At the PBEsol level, monoclinic (P21/c) ZrO2 with Sr on 6.25% of the cation sites and W on 6.25% of the cation sites (stress-free, one quasi-random Zr28Sr2W2O64 cell) (remark: not checked against measurements) shows a ΔE relative to the polar Pca2_1 phase of -34.1 meV per formula unit. According to HSE06 on r2SCAN+rVV10 geometries, tetragonal ZrO2:Ge,Ce (P42/nmc, 6.25% Ge and 6.25% Ce relative to all cations) (relaxed lattice parameters and positions (zero stress), one Zr28Ge2Ce2O64 SQS, no configurational averaging) (remark: the same calculation in r2SCAN+rVV10 missed its lab check) has a ΔE relative to the polar Pca2_1 phase of -46.5 meV per formula unit. According to r2SCAN, ZrO2 in the monoclinic P21/c phase, La substituting on 6.25% of cation sites and H on 3.12% of anion sites (relaxed lattice parameters and positions (zero stress), one Zr30La2O62H2 SQS, no configurational averaging) (remark: not checked against measurements) has a ΔE relative to the polar Pca2_1 phase of -22.8 meV per formula unit. According to r2SCAN, (Sr, Ta) co-doped monoclinic Hf0.5Zr0.5O2 (P21/c) with 6.25% Sr and 12.5% Ta on the cation sites (relaxed lattice parameters and positions (zero stress), one Hf13Zr13Ta4Sr2O64 SQS, no configurational averaging) (remark: not checked against measurements) has a ΔE relative to the polar Pca2_1 phase of -62.4 meV per formula unit. According to HSE06 on r2SCAN+rVV10 geometries, orthorhombic antipolar HfO2 (space group No. 61, Pbca) containing barium on 6.25% and molybdenum on 6.25% of its cation sites (relaxed lattice parameters and positions (zero stress), one Hf28Ba2Mo2O64 SQS, no configurational averaging) (remark: not checked against measurements) has a ΔE relative to the polar Pca2_1 phase of 1.4 meV per formula unit. At the PBEsol level, tetragonal (P42/nmc) HfO2 with Al on 6.25% of the cation sites, Gd on 6.25% of the cation sites and compensating vacancies on 3.12% of the O sites (stress-free, one quasi-random Hf28Al2Gd2O62 cell) (remark: the same calculation in r2SCAN+rVV10 missed its lab check; the polar phase is strongly distorted; the tetragonal cell is distorted, and is tetragonal only on average) shows a ΔE relative to the polar Pca2_1 phase of -40.9 meV per formula unit. At the LDA level, P42/nmc-phase ZrO2 with 3.12% Ca cation substitution, charge-compensated by vacancies on 1.56% of O sites, plus uncompensated vacancies on another 3.12% of O sites (relaxed lattice parameters and positions (zero stress), one Zr31CaO61 SQS, no configurational averaging) (remark: the same calculation in r2SCAN+rVV10 missed its lab check) shows a ΔE relative to the polar Pca2_1 phase of -9.4 meV per formula unit. According to r2SCAN+rVV10, tetragonal (P42/nmc) ZrO2 with Ge on 3.12% of the cation sites and Ti on 3.12% of the cation sites (stress-free, one quasi-random Zr30GeTiO64 cell) (remark: this method missed its lab check) has a ΔE relative to the polar Pca2_1 phase of -3.7 meV per formula unit. At the LDA level, Si-doped t-Hf0.75Zr0.25O2 (P42/nmc, 6.25% Si on cation sites) (relaxed lattice parameters and positions (zero stress), one Hf23Zr7Si2O64 SQS, no configurational averaging) (remark: the same calculation in r2SCAN+rVV10 missed its lab check; the tetragonal cell is distorted, and is tetragonal only on average) shows a ΔE relative to the polar Pca2_1 phase of -18.2 meV per formula unit. According to LDA, orthorhombic antipolar HfO2 (space group No. 61, Pbca) containing aluminum on 6.25% and tungsten on 3.12% of its cation sites (relaxed lattice parameters and positions (zero stress), one Hf29Al2WO64 SQS, no configurational averaging) (remark: not checked against measurements) has a ΔE relative to the polar Pca2_1 phase of -6.3 meV per formula unit. According to LDA, tetragonal HfO2:Sr,Nb (P42/nmc, 3.12% Sr and 6.25% Nb relative to all cations) (relaxed lattice parameters and positions (zero stress), one Hf29Nb2SrO64 SQS, no configurational averaging) (remark: the same calculation in r2SCAN+rVV10 missed its lab check; the tetragonal cell is distorted, and is tetragonal only on average) has a ΔE relative to the polar Pca2_1 phase of 38.5 meV per formula unit. According to HSE06 on r2SCAN+rVV10 geometries, C-doped monoclinic HfO2 (P21/c) with C on 1.56% of anion sites and charge-compensating vacancies on 1.56% of O sites (Hf32CO62 supercell, zero stress) (remark: not checked against measurements) has a ΔE relative to the polar Pca2_1 phase of -81.9 meV per formula unit. At the r2SCAN+rVV10 level, monoclinic (P21/c) ZrO2 with Mg on 3.12% of the cation sites, compensating vacancies on 1.56% of the O sites and uncompensated vacancies on 3.12% of the O sites (stress-free, one quasi-random Zr31MgO61 cell) (remark: not checked against measurements) shows a ΔE relative to the polar Pca2_1 phase of -25.2 meV per formula unit. At the r2SCAN level, the nonpolar orthorhombic Pbcn polymorph of HfO2 at cation fractions of 3.12% Mg and 3.12% Mo (relaxed lattice parameters and positions (zero stress), one Hf30MgMoO64 SQS, no configurational averaging) (remark: not checked against measurements) shows a ΔE relative to the polar Pca2_1 phase of 5.2 meV per formula unit. At the LDA level, (Mg, Ta) co-doped monoclinic ZrO2 (P21/c) with 6.25% Mg and 12.5% Ta on the cation sites (relaxed lattice parameters and positions (zero stress), one Zr26Ta4Mg2O64 SQS, no configurational averaging) (remark: not checked against measurements) shows a ΔE relative to the polar Pca2_1 phase of -50.3 meV per formula unit. According to PBEsol, ZrO2 + 12.5 at.% Pr (cation basis), orthorhombic Pbca, antipolar, with 3.12% of O sites empty to balance the dopant charge (relaxed lattice parameters and positions (zero stress), one Zr28Pr4O62 SQS, no configurational averaging) (remark: not checked against measurements; the polar phase is strongly distorted) has a ΔE relative to the polar Pca2_1 phase of 6.1 meV per formula unit. At the r2SCAN level, the nonpolar orthorhombic Pbcn polymorph of ZrO2 at cation fractions of 12.5% Sc and 6.25% W (relaxed lattice parameters and positions (zero stress), one Zr26Sc4W2O64 SQS, no configurational averaging) (remark: not checked against measurements) shows a ΔE relative to the polar Pca2_1 phase of 27.7 meV per formula unit. At the HSE06 on r2SCAN+rVV10 geometries level, tetragonal ZrO2:Ge,Ti (P42/nmc, 6.25% Ge and 6.25% Ti relative to all cations) (relaxed lattice parameters and positions (zero stress), one Zr28Ge2Ti2O64 SQS, no configurational averaging) (remark: the same calculation in r2SCAN+rVV10 missed its lab check; the polar phase is strongly distorted) shows a ΔE relative to the polar Pca2_1 phase of -8.9 meV per formula unit. According to PBEsol, (Ba, W) co-doped monoclinic ZrO2 (P21/c) with 6.25% Ba and 6.25% W on the cation sites (relaxed lattice parameters and positions (zero stress), one Zr28Ba2W2O64 SQS, no configurational averaging) (remark: not checked against measurements) has a ΔE relative to the polar Pca2_1 phase of -28.1 meV per formula unit. According to LDA, orthorhombic antipolar HfO2 (space group No. 61, Pbca) containing magnesium on 6.25% and tantalum on 12.5% of its cation sites (relaxed lattice parameters and positions (zero stress), one Hf26Ta4Mg2O64 SQS, no configurational averaging) (remark: not checked against measurements) has a ΔE relative to the polar Pca2_1 phase of -13.1 meV per formula unit. At the r2SCAN+rVV10 level, ZrO2 in the monoclinic P21/c phase, Nb substituting on 6.25% of cation sites and N on 3.12% of anion sites (relaxed lattice parameters and positions (zero stress), one Zr30Nb2O62N2 SQS, no configurational averaging) (remark: not checked against measurements) shows a ΔE relative to the polar Pca2_1 phase of -40.3 meV per formula unit. According to HSE06 on r2SCAN+rVV10 geometries, antipolar orthorhombic Hf0.5Zr0.5O2 (Pbca) with 12.5% of the cations replaced by Ta and 6.25% of the anions by N (relaxed lattice parameters and positions (zero stress), one Hf14Zr14Ta4O60N4 SQS, no configurational averaging) (remark: not checked against measurements) has a ΔE relative to the polar Pca2_1 phase of -3.6 meV per formula unit. According to r2SCAN, antipolar orthorhombic (Pbca) ZrO2 with S on 3.12% of the anion sites (stress-free, Zr32O62S2 cell) (remark: not checked against measurements) has a ΔE relative to the polar Pca2_1 phase of -18.3 meV per formula unit. According to r2SCAN, ZrO2 in the monoclinic P21/c phase, Al substituting on 6.25% of cation sites and Cl on 3.12% of anion sites (relaxed lattice parameters and positions (zero stress), one Zr30Al2O62Cl2 SQS, no configurational averaging) (remark: not checked against measurements) has a ΔE relative to the polar Pca2_1 phase of -43.0 meV per formula unit. According to LDA, antipolar orthorhombic (Pbca) ZrO2 with La on 12.5% of the cation sites and W on 6.25% of the cation sites (stress-free, one quasi-random Zr26La4W2O64 cell) (remark: not checked against measurements) has a ΔE relative to the polar Pca2_1 phase of -1.7 meV per formula unit. At the PBEsol level, antipolar Pbca HfO2 with a cation-site Mg fraction of 3.12% and O-site vacancy fractions of 1.56% compensating plus 1.56% uncompensated (relaxed lattice parameters and positions (zero stress), one Hf31MgO62 SQS, no configurational averaging) (remark: not checked against measurements) shows a ΔE relative to the polar Pca2_1 phase of -12.2 meV per formula unit. At the r2SCAN+rVV10 level, P42/nmc-phase Hf0.25Zr0.75O2 whose cation sites are 6.25% Ga and whose O sites are 1.56% vacant, the vacancies compensating the dopant (relaxed lattice parameters and positions (zero stress), one Zr23Hf7Ga2O63 SQS, no configurational averaging) (remark: this method missed its lab check) shows a ΔE relative to the polar Pca2_1 phase of 2.4 meV per formula unit. According to r2SCAN, the nonpolar orthorhombic Pbcn polymorph of HfO2 at cation fractions of 6.25% Mg and 6.25% W (relaxed lattice parameters and positions (zero stress), one Hf28Mg2W2O64 SQS, no configurational averaging) (remark: not checked against measurements) has a ΔE relative to the polar Pca2_1 phase of -6.8 meV per formula unit. At the r2SCAN level, monoclinic (P21/c) HfO2 with Ho on 18.8% of the cation sites and compensating vacancies on 4.69% of the O sites (stress-free, one quasi-random Hf26Ho6O61 cell) (remark: not checked against measurements; the polar phase is strongly distorted) shows a ΔE relative to the polar Pca2_1 phase of -19.2 meV per formula unit. According to HSE06 on r2SCAN+rVV10 geometries, antipolar orthorhombic (Pbca) HfO2 with La on 9.38% of the cation sites and V on 9.38% of the cation sites (stress-free, one quasi-random Hf26La3V3O64 cell) (remark: not checked against measurements; the polar phase is strongly distorted) has a ΔE relative to the polar Pca2_1 phase of 55.3 meV per formula unit. At the HSE06 on r2SCAN+rVV10 geometries level, tetragonal P42/nmc ZrO2 in which N replaces 3.12% and H replaces 3.12% of the anions (Zr32O60N2H2 supercell, zero stress) (remark: the same calculation in r2SCAN+rVV10 missed its lab check) shows a ΔE relative to the polar Pca2_1 phase of 26.3 meV per formula unit. According to PBEsol, tetragonal HfO2:Sr,W (P42/nmc, 3.12% Sr and 3.12% W relative to all cations) (relaxed lattice parameters and positions (zero stress), one Hf30SrWO64 SQS, no configurational averaging) (remark: the same calculation in r2SCAN+rVV10 missed its lab check; the tetragonal cell is distorted, and is tetragonal only on average) has a ΔE relative to the polar Pca2_1 phase of 42.5 meV per formula unit.